Calculated properties

[r2SCAN molecular dynamics] Mo(110) surface with θ_O = 0.5 ML in threefold hollow sites and (2×1) order, one impact of a neutral 50 eV Ar atom, incident at 75° from the normal, on a line that passes 1.74 Å from O 1.1 Å above the top and 1.92 Å from O 1.1 Å above the top, slab at 0 K, depths below the host's highest atom, negative above it (remark: one trajectory, not a mean): instantaneous slab kinetic energy (t = 165.8 fs) = 4.20 eV, instantaneous slab kinetic energy (t = 207.7 fs) = 4.57 eV
[HSE06 on r2SCAN geometries] amorphous ternary oxide containing gallium and zinc in a mole ratio of 1 to 5, Zn atom (bonded to 4 O; 3.06 Å from the defect) at interstitial H (charge +1; as a hydroxyl; nearest metals Zn at 2.4 Å, Zn at 2.6 Å, Zn at 3.1 Å, Ga at 3.1 Å and Zn at 3.1 Å) (remark: such values missed their lab check; a learned potential made the glass): ⁶⁷Zn NMR quadrupolar coupling parameter C_Q = 16.0 MHz
[PBEsol on HSE06 geometries] θ-Al2O3, Ga atom occupying an Al lattice site next to a N atom occupying an O lattice site, charge 0, spin 1/2, on the Al site with 4 O at a mean 1.77 Å and the O site with 3 Al at a mean 1.79 Å, about C1 symmetry, nucleus: O with 3 Al at 1.76 to 1.88 Å, 2.9 Å from the atom with the most spin: isotropic hyperfine parameter a for ¹⁷O = -2.38 MHz, anisotropic part b of the ¹⁷O hyperfine interaction (A∥ = a_iso + 2b) = -4.82 MHz, ¹⁷O quadrupolar coupling constant C_Q = 3.36 MHz, ∫(ρ↑ − ρ↓) dV over the atom's Voronoi cell = 0.029 electrons
[LAK on r2SCAN geometries] amorphous indium gallium zinc oxide with an atomic ratio of In:Ga:Zn = 3:2:1, H atom (neighbours Ga at 1.64 Å (which has 3 O), In at 2.29 Å (5 O); nearest O at 2.60 and 2.70 Å) at an O vacancy holding two H (charge +2; as one H on metal and a hydroxyl; the missing O was bonded to 2 In and 2 Ga; nearest metals Ga at 1.7 Å, In at 2.3 Å, In at 2.4 Å, Ga at 2.6 Å and In at 3.5 Å) (remark: such values missed their lab check, which had only other elements; a learned potential made the glass): C_Q(²H) = 0.059 MHz, electric field gradient asymmetry parameter = 0.28
[ωB97X-D3(BJ)] gas-phase oxidative addition Ir(EtCp)(CO) + CH4 → IrH(EtCp)(CH3)(CO): transition-state entropy relative to the separated reactants at 298 K and 1 bar for the triplet pathway = -126.8 J/(mol K), ZPE term in the triplet-channel enthalpy barrier referenced to infinitely separated reactants = -9.7 kJ mol⁻¹
[HSE] zircon-type HfSiO4, F atom occupying an O lattice site next to interstitial H, charge -1, spin 1/2, about C1 symmetry, nucleus: Si with 4 O at 1.62 to 1.63 Å, 2.98 Å from the atom with the most spin (remark: this charge is never the stable one; the isotropic part lacks core polarization): isotropic ²⁹Si hyperfine parameter A_iso = -8.52 MHz, ²⁹Si anisotropic hyperfine parameter b (with A∥ = a + 2b) = -0.36 MHz
[optB86b-vdW] a bilayer of PtSSe (Se-Pt-S from the bottom) on PtSe2 midway between AbC AcB and AbC BaC stacking, sites lettered from the bottom, anions in capitals, strained to a common lattice (remark: not checked against measurements; sensitive to the choice of valence shells): stacking energy with respect to AbC AcB = 26.31 meV per unit cell, interlayer gap Δz between the interfacial atomic planes = 3.032 Å
[TASK on r2SCAN geometries] 4H-SiC (P63mc) with Mg on 1.56% of the Si sites (7.6×10²⁰ cm⁻³), periodic array of neutral dopants, site beside 4 C (quasi-cubic), at the undoped r2SCAN lattice, site symmetry 3m, no spin-orbit coupling (remark: not checked against measurements; another form is close in energy, and other methods may prefer it): spin magnetic moment per dopant atom = 2 μB, Mg local moment = 0.05 μB, magnetic moment on the atoms neighboring Mg = 0.69 μB
[HSE06 on r2SCAN geometries] amorphous indium gallium zinc oxide with an atomic ratio of In:Ga:Zn = 2:1:3, O atom (bonded to 2 In and 2 Zn; 2.71 Å from the defect) at an O vacancy with one H 3.7 Å away (charge +1; as H on metal; the missing O was bonded to 3 In and 2 Zn; the metals nearest to the vacant site are Zn at 2.2 Å, In at 2.2 Å, In at 2.3 Å, In at 2.5 Å and Zn at 2.5 Å) (remark: such values missed their lab check; a learned potential made the glass): ¹⁷O quadrupole coupling constant (C_Q) = 2.66 MHz
[r²SCAN] fluorite CeO2, Er atom occupying a Ce lattice site: r_min(Er–O), charge state q = +2 = 2.18 Å, Er dopant offset from the lattice site at q = +2 = 0.36 Å
[harmonic transition-state theory on r2SCAN+rVV10//rev-vdW-DF2] Al(C2H5)3* dissociation to Al(C2H5)2* and C2H5* on the Al-terminated Al3Ti(110) surface at a precoverage of 17.9 Ti nm⁻², 1.4 nm² cell (remark: the same calculation in rev-vdW-DF2 missed its lab check on clean surfaces' barriers; the program warned about an electronic state; no saddle, and the path may rise further; may be too fast, as any rise to the separated fragments isn't counted): log10 of the reactive sticking probability at 300 °C = 0.0
[transition-state theory with Eckart tunneling on r2SCAN-D4//ωB97X-D3(BJ)] gas-phase reaction Mo(MeCp)(CO)2(NO) + SiH(OSiH3)3 → MoH(CO)2(NO) + Si(OSiH3)3(cyclo[C(CH3)CHCHCHCH]), second reactant: a molecular model of a hydride; surface modeled: silica (remark: not checked against measurements): log10 k at 100 °C (high-pressure limit, k in cm³ molecule⁻¹ s⁻¹) = -49.4, log10 k at 200 °C (high-pressure limit, k in cm³ molecule⁻¹ s⁻¹) = -41.8, log10 k at 300 °C (high-pressure limit, k in cm³ molecule⁻¹ s⁻¹) = -37.5, log10 k at 400 °C (high-pressure limit, k in cm³ molecule⁻¹ s⁻¹) = -34.4
[r2SCAN on HSE06 geometries] alpha-quartz GeO2 in P3121, Mg on Ge's site, charge +2, spin 2, about C1 symmetry, nucleus: O with 2 Ge at 1.72 to 1.75 Å, 4.94 Å from the atom with the most spin (remark: a lower, rearranged state exists; the ground state is unsure): ¹⁷O quadrupolar coupling constant C_Q = -7.62 MHz, ∫(ρ↑ − ρ↓) dV over the atom's Voronoi cell = 0.076 electrons
[r²SCAN] pristine TiN(100), one impact of a neutral 5 eV F atom, incident along the normal, aimed at a point 0.1 Å from the highest Ti atom, on a line that passes 0.10 Å from Ti 0.2 Å below the top and 0.10 Å from N 2.2 Å below the top, slab at 0 K, at the moment of the greatest force on the projectile (remark: not checked against measurements; one trajectory, not a mean): potential energy U, with U = 0 for the slab at rest and the projectile infinitely far away = 3.87 eV
[binary-encounter-Bethe (BEB) theory on G0W0 levels//ωB97X-D3(BJ)] gaseous SiCpMe2, name: (cyclopentadienyl)dimethylsilicon (remark: not checked against measurements): electron impact energy at maximum σ_ion = 68 eV
[LAK on r2SCAN geometries] amorphous indium gallium zinc oxide with an atomic ratio of In:Ga:Zn = 2:3:1, O atom (bonded to 1 In and 2 Ga at 1.84 to 2.11 Å) (the higher in coupling of 2 such), defect-free, quenched sample 6 (remark: such values missed their lab check; a learned potential made the glass): ¹⁷O quadrupole coupling constant (C_Q) = 3.89 MHz
[r²SCAN] an As vacancy with added H near the interface of Al2O3 on As-terminated In0.5Ga0.5As(001), 1.1 Å into the In0.5Ga0.5As from interface 1, the upper As-terminated (001) face of In0.5Ga0.5As against Al2O3 (remark: one site in one model; one charge is only metastable; its depth differs with its charge; the same calculation in HSE06 missed its lab check): E_t − E_v (+2/0), In0.5Ga0.5As = 0.52 eV, E_t − E_v (+1/0), In0.5Ga0.5As = 0.55 eV
[HSE] gallium antimonide GaSb, Te atom occupying a Sb lattice site next to a Zn atom occupying a Ga lattice site, in its lowest form at each charge (remark: not checked against measurements): P_min (q = 0), lowest principal value of the elastic dipole tensor P_ij (P > 0 for expansion) = 0.4 eV, median of the three elastic dipole tensor eigenvalues for the defect with charge 0 (positive when the crystal tends to expand) = 0.7 eV, largest principal value of the elastic dipole tensor in charge state 0 (positive for lattice expansion) = 0.7 eV
[HISS] a Si vacancy near the interface of HfSiO4 on Si(001), 4.6 Å into the Si from interface 1, the upper (001) face of Si against HfSiO4, at a site bonded to 4 Si, Fermi level at the VBM of Si, against Si (remark: one site in one model; a nearby site is lower; a lower state of another sort isn't counted; not converged with the cell's size; not checked against measurements): E^f (q = +1) = 3.58 eV, E^f (q = -1) = 4.86 eV
[PBE0-D3(BJ)/SMD//B3LYP-D4] reaction in which H2F3⁻ cleaves the B–O bond of the borosilicate glass model fragment BF2-OSi(OH)3 in an aqueous medium, 3 further explicit waters, etchant at 1 mol/L, associative path (remark: this method missed its lab check; in ωB97M-V/SMD it lies below a neighboring minimum, so is no barrier from that side): Gibbs energy ΔG of transition state 2 (transfer of hydrogen) relative to the infinitely separated reactants at 25 °C = -23.2 kJ mol⁻¹
[r2SCAN ΔSCF on r2SCAN+rVV10 geometries] bare InP(110) surface, surface In atom (bonded to 3 P, and to Cl of the adsorbate; 0.3 Å below the adsorbate-free surface's top heavy atom) beside reacted Si2Cl6 (split into Cl5Si2 (on P) and Cl (on In)), coverage 0.68 per nm² (remark: its lab check passed, but had no case like this; its calibration, in a metal, may not carry over; other products may be lower): In 3d5/2 BE (vs. E_vac of the adsorbate-free surface, one-point calibration to experiment) = 449.29 eV
[optB88-vdW//rev-vdW-DF2] adsorbed SiI2 on the Mo–Si-terminated t-MoSi2(110) surface (t = tetragonal) (remark: the same calculation in rev-vdW-DF2 missed its lab check; some starts fell apart, so it may be short-lived): chemisorption or physisorption energy (negative if bound) = -3.28 eV, ΔE_f (vs. HI(g), SiH4(g), H2(g)) = -3.41 eV
[PBEsol on HSE06 geometries] zinc-blende SiC, Cu atom occupying a Si lattice site, 3C polytype, charge -2, spin 1/2, about C1 symmetry: spin population summed over all C atoms = 0.65 electrons, spin population summed over all Cu atoms = 0.30 electrons, spin population summed over all Si atoms = 0.04 electrons
[r2SCAN+rVV10] wurtzite ZnO with Na on 16.7% of the cation sites and Ga on 16.7% of the cation sites, stress-free, one quasi-random Zn32Na8Ga8O48 cell, uniform polarization reversal through the layered hexagonal structure: average relative displacement of anions and cations on polarization reversal = 1.227 Å, effective anion charge averaged over the switching path = -2.03 e